Calculated properties

Within harmonic transition-state theory on RPBE//rev-vdW-DF2, the reaction Al(CH3CH(CH2)CH3)2(EtCp)* → Al(CH3CH(CH2)CH3)2* + (EtCp)* on Al/Ir-terminated IrAl(110) (remark: an adsorbate's ring lies on the surface, and has nearly left its metal; no saddle was found on the path) is found to have a log10 of the forward rate constant in s⁻¹ (200 °C) of 13.0, a log10 of the forward rate constant in s⁻¹ (300 °C) of 13.1 and a log10 of the forward rate constant in s⁻¹ (400 °C) of 13.1. Within RPBE//rev-vdW-DF2, the reaction H2O* + Cl* → HCl* + OH* on Ru(0001) precovered with 5.9 Cl per nm² (1.02 nm² cell) (remark: not checked against measurements) is found to have a reaction energy (each species adsorbed separately) of 1.27 eV. Within r2SCAN+rVV10, SF6 on hydroxylated wurtzite-phase ZnO(0001) carrying 5.6 μ-OH groups per nm² (non-dissociative adsorption, θ = 0.92 nm⁻²) (remark: not checked against measurements; the slab has an unscreened polarization field) is found to have an adsorption energy (negative if bound) of -0.35 eV. Within RPBE//r2SCAN+rVV10, the reaction HF(g) → HF(surface, split or whole) on diamond(100)-(2×1) with each dimer atom capped by one H, plus 3.0 nm⁻² adsorbed HF (1.01 nm² supercell) (remark: r2SCAN+rVV10 missed its lab check on metals; a rebuilt layer, which a real surface needn't reach) is found to have a mean reaction energy (from zero up to this coverage) of 0.44 eV and a mean reaction energy (from 2.0 per nm² up to this coverage) of -0.22 eV. a shorted capacitor of wurtzite Al0.67Sc0.33N (0001) between Pt(111) electrodes (8 cation planes thick, ordered alloy with zigzag chains of the rarer cation, fcc Pt strained to fit the film, abrupt single-domain model, with Ta in place of the metal of the electrode's first plane at its top interface) was studied in PBEsol on r2SCAN+rVV10 geometries (remark: not checked against measurements; an electrode reconstructed; such voltages were far off in lab checks, mostly with the wrong sign), where its built-in voltage (top electron barrier minus bottom, at zero displacement field) equals -0.67 V. Within harmonic transition-state theory on rev-vdW-DF2, the reaction SiBrCl3* → SiBrCl2* + Cl* on Si-terminated HfSi(210) (axes b < c < a) (remark: this method missed its lab check on barriers) is found to have a log10 of the forward rate constant in s⁻¹ (200 °C) of 8.9, a log10 of the forward rate constant in s⁻¹ (300 °C) of 9.5, a log10 of the forward rate constant in s⁻¹ (400 °C) of 10.0, a log10 of the backward rate constant in s⁻¹ (300 °C, per site at unit coverages) of -11.0 and a log10 of the reaction probability per collision from the gas (300 °C) of -0.9. Within ωB97M-V/SMD//B3LYP-D4 with 12 explicit outer waters, the complexation of aqueous TeO(OH)2(H2O)2 by C6H6O2 to form Te(C6H4O2)(OH)2(H2O) plus 2 H2O (ligand, in any protonation state: catecholate) (remark: not checked against measurements, and ωB97M-V/SMD's mean absolute error on binding constants is 2.5 log units) is found to have a log10 of the equilibrium constant at 25 °C of -0.3 and a standard Gibbs energy of reaction at 25 °C of 2.0 kJ/mol. Within rev-vdW-DF2, an ordered monolayer of the alkyne C14H26 (R-C≡CH → RCC* + ½ H2, R = dodecyl) on bare (111)-oriented gold surface (3.92 × 10¹⁴ molecules/cm², 2 per cell) (remark: not checked against measurements; without the herringbone reconstruction) is found to have a reaction energy per molecule (from the uncoated surface and the gas, negative if favourable) of -0.74 eV, a reaction energy per area (from the uncoated surface and the gas, negative if favourable) of -2.9 eV/nm² and a work function of the uncoated surface of 5.49 eV. Within r2SCAN with semicore states, an O atom (bonded to 2 Ga and 1 Zn at 1.83 to 1.94 Å) in amorphous gallium zinc oxide with an atomic Ga:Zn ratio of 2:1 (undefected host, quenched structure no. 6) (remark: such values missed their lab check; a learned potential made the glass) is found to have a quadrupole coupling C_Q of ¹⁷O of 5.65 MHz. acid hydrolysis of the Si–Ge bond in the SiGe cluster model SiH(OH)2-GeH3 by aqueous H3O⁺ (3 more waters included explicitly, 1 mol dm⁻³ etchant, proceeds directly with no adduct) was studied in B3LYP-D4/C-PCM (remark: this method missed its lab check; probably too high, as the hydronium must stay beside the bond; ωB97M-V's barriers for Ge and SiGe are far above those from measured etch rates), where its Gibbs energy rise at 25 °C (between the two points that set ωB97M-V's barrier) equals 129.1 kJ/mol. The etch step *OH + *OH → *O + H2O(g) (H2O forming from OH and a neighbouring OH; once the site has reacted with 2 HBr) on pristine anatase TiO2(101) (cell area 1.16 nm²) was studied in HSE06-D3(BJ)//r2SCAN+rVV10 (remark: not checked against measurements; a higher saddle may lie on the way; includes a rearrangement after desorption; the initial surface may have a lower form), where its overall barrier (largest rise from any state to a later one, desorption included) equals 1.23 eV. a Si vacancy near the interface of pseudomorphic Si0.75Ge0.25 on Si(001) (3.4 Å into the Si0.75Ge0.25 from interface 1) was studied in TASK (remark: one site in one model; a metastable level in HSE06; a nearby site is lower; a lower state of another sort isn't counted; the same calculation in HSE06 missed its lab check), where its transition level above valence band of Si0.75Ge0.25 (0/-1) equals 0.53 eV. Within RPBE//rev-vdW-DF2, atomic O coadsorbed with 1.8 preadsorbed CH2CHCH2 per nm² on Ir(211) (supercell area of 1.09 nm²) (remark: the same calculation in rev-vdW-DF2 missed its lab check on clean surfaces) is found to have a formation energy (against H2O(g) and H2(g)) of 0.21 eV and a change in adsorption energy from the clean surface (positive if weaker) of 0.14 eV. An interstitial O atom in w-AlN (μ_tot(q = +1) = 1 μB, μ_tot(q = 0) = 0 μB) was studied in HSE06 (remark: the same atoms are lower as another defect), where its transition level above valence band (+1/0) equals 1.08 eV and its transition level below conduction band (+1/0) equals 4.51 eV. Pd replacing N in Ti2CN (I4_1/amd) (chemically ordered alloy) was studied in RPBE on r2SCAN geometries (remark: not checked against measurements), where its solution energy (against bulk Pd and N2) equals 5.64 eV. Within binary-encounter-Bethe (BEB) theory on G0W0 levels//ωB97X-D3(BJ), gaseous Si(OMe)3(Me-amd) (name: (N,N'-dimethylacetamidinato)trimethoxysilane) (remark: not checked against measurements) is found to have a total electron-impact ionization cross section at 70 eV of 33.0 Å², a total electron-impact ionization cross section at 100 eV of 32.6 Å², a total electron-impact ionization cross section at 200 eV of 26.3 Å², a total electron-impact ionization cross section at 500 eV of 15.6 Å² and a total electron-impact ionization cross section at 1000 eV of 9.52 Å².